formula  symmetry  functional  density of states within about 0.2 eV of the Fermi energy [states/eV per atom]  shear modulus (VRH average) [GPa]  isotropic Young's modulus in the Voigt–Reuss–Hill (VRH) scheme [GPa]  stiffness matrix element C11 [GPa]  stiffness matrix element C12 [GPa]  stiffness matrix element C44 [GPa]  lab value
fluorite-type SnO2  Fm-3m  DFT-PBE  0.032  49.61  135.7  438.2  36.49  8.50  SnO2 (P42/mnm): shear modulus = 98 GPa (polycrystal, 293 K), Young's modulus = 236 GPa (298 K)